Computed values

Compound; Symmetry; System; Method; Remark; Result
a 2-atom Mg cluster on monolayer 1T-SnS2; -; lowest form found, including any reaction with the surface; rev-vdW-DF2; "the same calculation in r2SCAN+rVV10 missed its lab check; it reacts with the surface, and a lower structure may well be missing"; "per-atom dissociation energy of the supported cluster into isolated adatoms 0.13 eV; formation energy per atom relative to the bulk metal -0.98 eV; binding energy per atom relative to free atoms (positive = bound) 2.35 eV"
bare InP(110) surface; -; "O atom (in OH; bonded to H, and to In of the surface) of the adsorbed product of the step H2O → OH* + H* (H2O dissociates at a bond to H), coverage 0.68 per nm²"; r2SCAN on r2SCAN+rVV10 geometries; the product may have lower forms; "Q_Bader of O (ground state) -1.22 e; net Bader charge of the core-ionized oxygen atom, core-hole charge included -0.75 e; gain in QTAIM electron population of the adsorbate due to the core hole (exaggerates the charge transfer) 0.34"
product complex for the gas-phase ligand-exchange reaction Al(CH3)2Cl + SiF4 → Al(CH3)ClF + SiF3CH3; -; singlet; ωB97X-D3(BJ); -; "entropy relative to the separated reactants at 298 K and 1 bar -149.9 J/(mol K); length of the additional Al-F bond between the two reactants 2.00 Å; MBO of the extra Al–F bond between the two reactants 0.34; Hirshfeld charge of the first reactant fragment 0.12 e"
amorphous Zn2SiO4; -; reaction Si-O + H2 → Si-H + H-O of one molecule with one Si-O bond, mean over 3 typical bonds; PBE0-D3(BJ) on r2SCAN+rVV10 geometries; "the same calculation in r2SCAN+rVV10 missed its lab check on reaction energies; a learned potential made the glass; the search is unsure in glasses with a metal; reducing the cations instead may be far more favourable; many such bonds gave no path; at some sites the attacked bond doesn't fully break"; reaction energy relative to the gas-phase molecule and the pristine glass (negative = exothermic) 1.08 eV
m-zirconia; -; complex of O-site F and Zr-site Nb, charge +1, spin 1/2, on the O site with 3 Zr at a mean 2.09 Å, about C1 symmetry, nucleus: Zr with 7 O at 2.05 to 2.26 Å, 3.4 Å from the atom with the most spin; HSE06 hybrid DFT; "hardly checked against measurements for such a metal; the isotropic part is numerically unsure by about 3 MHz; the isotropic part lacks core polarization"; isotropic component of the ⁹¹Zr hyperfine tensor -10.5 MHz
OH(ads) on CH2CHCH2-precovered Ir(211) with a CH2CHCH2 areal density of 1.8 × 10^14 cm⁻²; -; 1.09 nm² cell; optB88-vdW//rev-vdW-DF2; the same calculation in rev-vdW-DF2 missed its lab check on clean surfaces; "E_f (vs. H2O(g), H2(g)) -0.60 eV; E_ads − E_ads(clean surface), positive if weaker 0.10 eV"
Sn(OH)2Cl2 + H2O → Sn(OH)3Cl + HCl TS (protolysis, gas phase); -; singlet path; ωB97X-D3(BJ); -; "Sn···Cl separation in the bond undergoing cleavage 3.04 Å; Sn-Cl Mayer bond order (breaking bond) 0.28; H···O separation in the bond undergoing cleavage 1.30 Å; H-O Mayer bond order (breaking bond) 0.33; forming Sn–O bond length 2.03 Å; Mayer bond order of the forming Sn-O bond 0.70"
W2C; P-31m; dissolved Nb, rich limits set by the pure elements or spontaneous vacancies, ignoring other compounds; optB86b-vdW on r2SCAN geometries; not checked against measurements; "equilibrium activation energy for diffusion by the interstitial mechanism, relative to its most stable site (W-rich limit) 7.81 eV; equilibrium activation energy for diffusion by the interstitial mechanism, relative to its most stable site (C-rich limit) 7.88 eV"
gas-phase protolysis MoHCp2(OH) + H2O → MoCp2(OH)2 + H2; -; -; ωB97X-D3(BJ); -; "distance between the Mo and H atoms of the reacting bond in the first reactant 1.66 Å; Mayer bond order of the first reactant's reacting molybdenum–hydrogen bond 0.84; net charge on the Mo atom in reactant 1 by Hirshfeld partitioning 0.49 e; length of the reacting H–O bond in the second reactant 0.96 Å; H–O Mayer bond order in the second reactant (reacting bond) 1.00"
In-Ga-Zn oxide (amorphous, 3:2:1 metal atomic ratio); -; "Zn atom (neighbours O at 1.93, 1.97, 1.99 and 2.06 Å; nearest metal Ga at 3.10 Å), defect-free, quenched sample 8"; r2SCAN meta-GGA; "not checked against measurements; a learned potential made the glass"; initial-state ΔBE(Zn 1s) vs. the Zn mean in the defect-free film 0.10 eV
bixbyite indium oxide; Ia-3; complex of In-site Mg and In-site Zr, in its lowest form at each charge; HSE06 hybrid DFT; not checked against measurements; "relaxation volume of the defect with charge +1, electron chemical potential at the VBM -4.0 Å3; relaxation volume at charge +1, Fermi level at the bottom of the conduction band 2.0 Å3"
B1 magnesium oxide; -; Mg-site Pd, charge -1, spin 1/2, about D4h symmetry, nucleus: Mg with 6 O at 2.09 to 2.13 Å, 2.95 Å from the atom with the most spin, mean of 4 alike; DD-PBE0 on HSE06 geometries; the isotropic part lacks core polarization; "²⁵Mg isotropic hyperfine coupling constant 0.51 MHz; b(²⁵Mg) = (A∥ − a)/2 -0.14 MHz"